{"formula": "TiCoKSe3", "sg": "P21/m", "xc": "r2SCAN meta-GGA", "distance to the next valence band of its spin [eV]": 0.14}